Relaxed structures from a DFT study of Li on Ga's site next to N on O's site in Ga2O3 (C2/m); at a 3-fold site of O and a 4-fold site of Ga

They can include metastable forms, forms that only their symmetry keeps from distorting, and reference structures, such as a clean host or a free molecule. Many lattices were held, and may come from another functional. Learned potentials proposed many of the starting structures, and made any amorphous part.

A supercell with the defect (31 Ga, 1 Li, 1 N and 47 O atoms, charge +2, net moment 1 μB), relaxed in r2SCAN:
80
Lattice="-7.5171 -1.5199 5.6388 -6.1283 7.5996 -0.0022 -4.7395 -7.5996 -5.6432" pbc="T T T"
O -8.761 -3.078 -5.345
Ga -6.936 -6.039 -4.658
Ga -6.86 -3.08 -4.629
O -5.109 -6.078 -4.4
Ga -4.065 -4.693 -4.001
Ga -9.909 -2.97 -3.926
N -9.712 -0.905 -3.905
O -7.379 -4.557 -3.459
O -7.156 -7.649 -3.423
O -7.154 -1.6 -3.421
Li -11.3 0.29 -3.167
O -9.561 -0.337 -2.688
O -9.635 -6.043 -2.255
O -3.601 -1.53 -2.194
O -9.712 2.989 -2.201
O -9.638 -3.075 -2.142
Ga -6.864 -4.619 -1.701
Ga -6.836 1.519 -1.666
Ga -12.924 -3.027 -1.647
Ga -6.794 -1.567 -1.628
Ga -13.086 -0.068 -1.57
Ga -6.833 4.558 -1.628
O -11.892 -1.49 -1.493
O -11.939 1.418 -1.503
O -11.942 -4.554 -1.399
O -5.849 -0.005 -1.387
O -5.833 3.034 -1.384
O -5.856 -3.12 -1.333
Ga -10.097 -7.487 -1.13
Ga -3.962 -3.048 -1.085
Ga -3.959 0.02 -1.088
Ga -10.042 -4.579 -1.015
Ga -10.022 -1.584 -1.007
Ga -10.099 1.668 -0.882
O -14.295 -2.993 -0.368
O -8.163 -1.486 -0.352
O -8.186 1.537 -0.376
O -8.151 -4.608 -0.334
O -14.419 -0.104 -0.32
O -2.084 -0.063 -0.349
O -8.195 4.597 -0.329
O -10.216 0.024 0.224
O -10.219 -6.111 0.335
O -4.078 1.513 0.319
O -10.208 -3.044 0.373
O -4.232 -1.515 0.367
O -10.23 3.099 0.396
O -16.503 -1.85 0.761
Ga -8.31 0.024 1.045
Ga -8.589 6.098 0.992
Ga -8.358 -3.039 1.089
Ga -14.425 -1.567 1.134
Ga -14.486 1.519 1.081
Ga -8.273 3.104 1.066
O -12.502 -1.533 1.289
O -12.543 1.507 1.28
O -12.499 -4.617 1.351
O -6.479 -3.015 1.438
O -6.422 0.089 1.388
O -6.346 3.211 1.372
Ga -11.541 -0.004 1.615
Ga -5.413 1.621 1.618
Ga -11.565 -3.082 1.668
Ga -5.528 -1.476 1.723
Ga -11.615 3.057 1.652
O -8.704 -4.562 2.241
O -8.685 -1.49 2.227
O -14.794 -0.015 2.2
O -8.676 1.571 2.165
O -8.616 4.635 2.203
O -11.066 -0.003 3.383
O -11.09 3.047 3.398
O -11.171 6.09 3.523
Ga -8.219 1.534 3.948
Ga -8.218 -1.526 4.026
O -7.223 0.01 4.223
O -13.383 4.549 4.45
Ga -11.432 1.512 4.544
Ga -11.442 4.501 4.594
O -9.562 1.541 5.221

A supercell with the defect (31 Ga, 1 Li, 1 N and 47 O atoms, charge +2, net moment 1 μB), relaxed in HSE06:
80
Lattice="-7.5171 -1.5199 5.6388 -6.1283 7.5996 -0.0022 -4.7395 -7.5996 -5.6432" pbc="T T T"
O -8.754 -3.081 -5.341
Ga -6.935 -6.033 -4.659
Ga -6.853 -3.078 -4.629
O -5.117 -6.058 -4.4
Ga -4.068 -4.686 -4.004
Ga -9.896 -2.982 -3.923
N -9.697 -0.928 -3.907
O -7.362 -4.551 -3.456
O -7.13 -7.652 -3.421
O -7.132 -1.594 -3.423
Li -11.289 0.316 -3.174
O -9.579 -0.356 -2.709
O -9.66 -6.041 -2.262
O -3.626 -1.528 -2.195
O -9.738 2.991 -2.201
O -9.661 -3.077 -2.141
Ga -6.86 -4.613 -1.7
Ga -6.834 1.521 -1.67
Ga -12.916 -3.025 -1.647
Ga -6.792 -1.561 -1.63
Ga -13.07 -0.066 -1.57
Ga -6.832 4.558 -1.624
O -11.896 -1.491 -1.465
O -11.94 1.425 -1.497
O -11.948 -4.552 -1.394
O -5.855 0 -1.381
O -5.84 3.034 -1.382
O -5.863 -3.113 -1.332
Ga -10.096 -7.484 -1.143
Ga -3.968 -3.045 -1.09
Ga -3.963 0.026 -1.095
Ga -10.044 -4.58 -1.018
Ga -10.022 -1.589 -1.005
Ga -10.101 1.682 -0.867
O -14.294 -2.991 -0.381
O -8.168 -1.481 -0.364
O -2.088 -0.064 -0.359
O -8.188 1.543 -0.387
O -8.154 -4.613 -0.346
O -14.416 -0.105 -0.34
O -8.201 4.598 -0.338
O -10.215 0.032 0.232
O -10.216 -6.114 0.339
O -4.074 1.513 0.327
O -10.202 -3.042 0.385
O -4.234 -1.514 0.381
O -10.231 3.103 0.407
O -16.502 -1.871 0.77
Ga -8.308 0.029 1.045
Ga -8.599 6.104 0.993
Ga -8.358 -3.037 1.097
Ga -14.417 -1.566 1.13
Ga -14.484 1.523 1.078
Ga -8.261 3.113 1.068
O -12.493 -4.611 1.347
O -12.496 -1.53 1.295
O -12.539 1.511 1.277
O -6.478 -3.016 1.425
O -6.42 0.086 1.382
O -6.333 3.209 1.365
Ga -11.55 0 1.612
Ga -5.419 1.615 1.61
Ga -11.568 -3.078 1.667
Ga -5.54 -1.479 1.721
Ga -11.623 3.06 1.651
O -8.682 -4.563 2.242
O -8.662 -1.486 2.231
O -14.769 -0.014 2.194
O -8.647 1.579 2.164
O -8.58 4.644 2.2
O -11.09 0.002 3.379
O -11.116 3.049 3.396
O -11.197 6.089 3.519
Ga -8.213 1.537 3.949
Ga -8.211 -1.523 4.032
O -7.227 0.014 4.231
O -13.388 4.548 4.442
Ga -11.436 1.515 4.541
Ga -11.445 4.499 4.593
O -9.563 1.544 5.209

A supercell with the defect (31 Ga, 1 Li, 1 N and 47 O atoms, charge +2, net moment 1 μB), relaxed in PBEsol:
80
Lattice="-7.5171 -1.5199 5.6388 -6.1283 7.5996 -0.0022 -4.7395 -7.5996 -5.6432" pbc="T T T"
O -8.76 -3.078 -5.349
Ga -6.933 -6.037 -4.655
Ga -6.859 -3.078 -4.629
O -5.106 -6.086 -4.402
Ga -4.074 -4.696 -4
Ga -9.903 -2.961 -3.922
N -9.712 -0.909 -3.903
O -7.39 -4.553 -3.46
O -7.164 -7.647 -3.421
O -7.154 -1.598 -3.422
Li -11.298 0.271 -3.171
O -9.547 -0.347 -2.689
O -9.626 -6.041 -2.254
O -3.597 -1.53 -2.194
O -9.712 2.986 -2.202
O -9.631 -3.076 -2.138
Ga -6.869 -4.616 -1.703
Ga -6.838 1.52 -1.666
Ga -12.922 -3.024 -1.649
Ga -6.795 -1.566 -1.628
Ga -13.089 -0.066 -1.566
Ga -6.833 4.559 -1.627
O -11.891 -1.485 -1.503
O -11.946 1.421 -1.506
O -11.945 -4.552 -1.4
O -5.852 -0.004 -1.388
O -5.836 3.035 -1.386
O -5.862 -3.119 -1.33
Ga -10.099 -7.485 -1.138
Ga -3.965 -3.049 -1.09
Ga -3.961 0.021 -1.09
Ga -10.045 -4.578 -1.016
Ga -10.022 -1.585 -1.005
Ga -10.106 1.671 -0.877
O -14.294 -2.99 -0.37
O -8.187 1.539 -0.375
O -8.152 -4.607 -0.331
O -8.163 -1.484 -0.349
O -14.422 -0.103 -0.317
O -2.085 -0.061 -0.348
O -8.197 4.596 -0.33
O -10.217 0.025 0.226
O -10.223 -6.114 0.336
O -4.077 1.515 0.318
O -10.209 -3.044 0.376
O -4.236 -1.514 0.366
O -10.232 3.102 0.397
O -16.509 -1.861 0.763
Ga -8.308 0.028 1.05
Ga -8.594 6.099 0.997
Ga -8.358 -3.038 1.094
Ga -14.42 -1.565 1.138
Ga -14.488 1.521 1.085
Ga -8.266 3.106 1.068
O -12.498 -1.532 1.283
O -12.542 1.509 1.277
O -12.499 -4.617 1.351
O -6.479 -3.014 1.441
O -6.419 0.094 1.389
O -6.34 3.216 1.374
Ga -11.546 -0.002 1.618
Ga -5.411 1.627 1.619
Ga -11.567 -3.082 1.671
Ga -5.532 -1.473 1.724
Ga -11.618 3.059 1.653
O -8.711 -4.562 2.242
O -8.689 -1.488 2.229
O -14.799 -0.015 2.2
O -8.68 1.574 2.165
O -8.622 4.633 2.203
O -11.061 -0.003 3.382
O -11.084 3.045 3.396
O -11.166 6.092 3.522
Ga -8.219 1.537 3.947
Ga -8.217 -1.526 4.027
O -7.226 0.011 4.222
Ga -11.435 1.512 4.541
O -13.385 4.55 4.45
Ga -11.442 4.499 4.587
O -9.561 1.542 5.221

A supercell with the defect (31 Ga, 1 Li, 1 N and 47 O atoms, charge +2, net moment 1 μB), relaxed in RPBE:
80
Lattice="-7.5171 -1.5199 5.6388 -6.1283 7.5996 -0.0022 -4.7395 -7.5996 -5.6432" pbc="T T T"
O -8.777 -3.071 -5.352
Ga -6.936 -6.045 -4.644
Ga -6.87 -3.081 -4.618
O -5.102 -6.121 -4.399
Ga -4.075 -4.72 -3.995
Ga -9.929 -2.93 -3.93
N -9.749 -0.857 -3.909
O -7.422 -4.561 -3.455
O -7.214 -7.648 -3.411
O -7.196 -1.604 -3.409
Li -11.333 0.246 -3.147
O -9.547 -0.301 -2.679
O -9.58 -6.049 -2.251
O -9.588 -3.069 -2.153
O -3.546 -1.536 -2.202
O -9.66 2.976 -2.212
Ga -6.876 -4.625 -1.704
Ga -6.836 1.516 -1.657
Ga -12.93 -3.029 -1.647
Ga -6.792 -1.576 -1.621
O -11.883 -1.486 -1.558
Ga -13.11 -0.073 -1.557
Ga -6.832 4.559 -1.629
O -11.945 1.411 -1.519
O -11.937 -4.557 -1.414
O -5.837 -0.01 -1.408
O -5.822 3.033 -1.401
O -5.851 -3.131 -1.333
Ga -10.097 -7.492 -1.126
Ga -3.947 -3.057 -1.098
Ga -3.946 0.013 -1.092
Ga -10.035 -4.577 -1.024
Ga -10.017 -1.58 -1.018
Ga -10.097 1.651 -0.905
O -14.288 -2.991 -0.353
O -8.177 1.53 -0.362
O -8.142 -4.603 -0.316
O -8.152 -1.486 -0.338
O -14.42 -0.104 -0.29
O -2.072 -0.069 -0.332
O -8.179 4.594 -0.314
O -10.226 0.016 0.214
O -10.234 -6.113 0.333
O -4.086 1.513 0.311
O -10.223 -3.046 0.359
O -4.238 -1.52 0.354
O -10.238 3.093 0.38
O -16.535 -1.815 0.751
Ga -8.588 6.089 1.01
Ga -8.365 -3.04 1.096
Ga -8.316 0.021 1.061
Ga -14.499 1.518 1.104
Ga -8.285 3.094 1.076
Ga -14.437 -1.566 1.16
O -12.503 -1.537 1.277
O -12.548 1.502 1.288
O -12.506 -4.631 1.368
O -6.42 0.1 1.399
O -6.356 3.226 1.385
O -6.484 -3.012 1.473
Ga -11.536 -0.009 1.623
Ga -5.403 1.638 1.629
Ga -11.564 -3.092 1.672
Ga -5.517 -1.468 1.727
Ga -11.61 3.055 1.652
O -8.738 -1.494 2.235
O -14.85 -0.016 2.22
O -8.734 1.564 2.174
O -8.685 4.619 2.216
O -8.758 -4.56 2.252
O -11.01 -0.01 3.379
O -11.033 3.043 3.388
O -11.113 6.095 3.519
Ga -8.224 1.531 3.946
Ga -8.224 -1.533 4.024
O -7.22 0.004 4.21
Ga -11.423 1.508 4.535
O -13.377 4.549 4.46
Ga -11.43 4.5 4.576
O -9.553 1.541 5.234
